{"compound": "amorphous indium gallium oxide with an atomic In:Ga ratio of 2:1", "system": "O atom (neighbours Ga at 1.98 Å (which has 4 O), Ga at 2.16 Å (6 O), In at 2.19 Å (6 O), In at 2.24 Å (5 O); 2.29 Å from the defect) at an O vacancy holding one H (charge +1; as H on metal; the missing O was bonded to 1 In and 2 Ga; nearest metals Ga at 1.8 Å, Ga at 2.0 Å, In at 2.6 Å, In at 3.3 Å and In at 3.3 Å)", "method": "r2SCAN", "remark": "not checked against measurements; a learned potential made the glass; without the cell's charged background, about 0.2 eV higher per unit of positive charge; with the core hole its sign may differ", "initial-state ΔBE(O 1s) vs. the O mean in the defect-free film [eV]": 0.69, "initial-state chemical shift of the O 1s XPS binding energy from the same atom's defect-free value [eV]": 0.26}
{"compound": "HCHO* → CH2* + O* on Mo(110) precovered with 10.7 F/nm²", "system": "slab cell with a surface area of 1.12 nm²", "method": "harmonic transition-state theory on RPBE//rev-vdW-DF2", "remark": "the layer has a lower arrangement that the search missed; the layer rearranges into a higher form than its reference, and a lower one may exist; any barrier to entering the layer is left out", "log₁₀ of the reaction probability per gas-surface collision at 300 °C, without blocking by the layer": 0.0}
{"compound": "Hf(NEtMe)4 adsorbed on bare Ti(0001)", "system": "coverage 0.64 per nm², reacted: split into HfC12H30N4 (on Ti) and 2 × H (on Ti), 3 C-H bonds opened and 1 Hf-H and 1 Hf-C bonds formed", "method": "vdW-DF2", "remark": "the same calculation in r2SCAN+rVV10 missed its lab check; other products may be lower", "E_ads for reactive adsorption from the gas phase (negative if exothermic) [eV]": -4.74}
{"compound": "LaCl3 (10-10) surface", "system": "reaction La(C2H5)2* + Cl* → La vacancy + LaCl(C2H5)2(g) at a top La atom (originally bonded to 8 Cl), 1.96 nm² slab cell", "method": "HSE06-D3(BJ)//r2SCAN+rVV10", "remark": "not checked against measurements", "desorption energy of the volatile etch product [eV]": 4.56}
{"compound": "gaseous W(CO)4(thf)", "system": "name: tetracarbonyl(tetrahydrofuran)tungsten", "method": "binary-encounter-Bethe (BEB) theory on Hartree-Fock orbitals with an ωB97M-V threshold", "remark": "not checked against measurements", "total cross section for ionization by electron impact at 50 eV [Å²]": 24.4, "total cross section for ionization by electron impact at 70 eV [Å²]": 26.6, "total cross section for ionization by electron impact at 100 eV [Å²]": 26.7, "total cross section for ionization by electron impact at 200 eV [Å²]": 22.1, "total cross section for ionization by electron impact at 500 eV [Å²]": 13.5, "total cross section for ionization by electron impact at 1000 eV [Å²]": 8.29}
{"compound": "gas-phase ligand-exchange reaction ScBr3 + SiCl(CH3)3 → ScBr2Cl + SiBr(CH3)3", "method": "ωB97M-V//ωB97X-D3(BJ)", "remark": "not checked against measurements; the saddle lies below the separated products", "enthalpy of the singlet transition state relative to the separated reactants at 298 K [kJ mol⁻¹]": -6.5}
{"compound": "amorphous In-Ga-Zn oxide (In:Ga:Zn = 5:1:3)", "system": "In atom (with a share of the trapped electrons; neighbours O at 2.14, 2.19, 2.24 and 2.25 Å; nearest metal In at 2.91 Å; 2.26 Å from the defect) at an O vacancy holding one H (charge -1; as H on metal; the missing O was bonded to 2 In and 2 Zn; nearest metals Zn at 1.7 Å, Zn at 2.0 Å, In at 2.3 Å, In at 2.4 Å and Ga at 3.5 Å)", "method": "HSE06 ΔSCF on r2SCAN geometries", "remark": "not checked against measurements; a learned potential made the glass; it may ionize in a larger cell; metals trap two of the electrons, and in HSE06 such forms are almost never as stable as charge +1; without the cell's charged background, about 0.2 eV higher per unit of positive charge", "In 3d core-level shift (CLS) from the mean In binding energy in the pristine film [eV]": -0.19}
{"compound": "gas-phase ligand metathesis Hf(N(CH3)2)4 + SiCl4 ⟶ Hf(N(CH3)2)3Cl + SiCl3N(CH3)2", "method": "PW6B95-D3(BJ)//ωB97X-D3(BJ)", "remark": "not checked against measurements", "enthalpy of reaction at 298 K [kJ mol⁻¹]": -108.7}